We ran SCAN on V2Os (space group P-3m1) (remark: doubtful: it includes the strain energy of another functional's geometry) and found that its ΔEf is -0.53 eV/atom.